Calculations on Hg4S3Te [P-4m2] with B1WC (remark: doubtful: the k-mesh, or the interpolation on it, may be too coarse) yield a calculated smallest valence-to-conduction band gap at the same k-point of 0.422 eV.

Calculations on Li3Tl2Br5 [C2/m] (ε_biax = -0.5% in the (001) plane) with DD-r²SCANH+SOC yield a calculated smallest valence-to-conduction band gap at the same k-point of 5.000 eV.

With GAM, we obtain for Ba2AuBi [Fm-3m] a calculated smallest valence-to-conduction band gap at the same k-point of 0.632 eV.

Calculations on CdBe4SSe4 [I-4m2] with DD-r²SCANH yield a calculated smallest valence-to-conduction band gap at the same k-point of 3.759 eV.

With r²SCANh, we obtain for Ca2HfS4 [I4/mmm] a calculated smallest valence-to-conduction band gap at the same k-point of 1.550 eV and a median energy of optical excitations of 5.567 eV.

Calculations on Sr2Ca2Bi2S [I4/mmm] (under uniaxial strain of -4.5% in the [001] direction, other dimensions fixed) with GW (G0W0@HSE06) yield a calculated smallest valence-to-conduction band gap at the same k-point of 1.327 eV.

With DSH, we obtain for HfSn4S6Se4 [P3m1] (ε_biax = -1.5% in the (0001) plane) a calculated smallest valence-to-conduction band gap at the same k-point of 2.026 eV.

Calculations on ordered In0.75Al0.25As0.75P0.25 [R3m] with r²SCAN yield a calculated smallest valence-to-conduction band gap at the same k-point of 0.674 eV.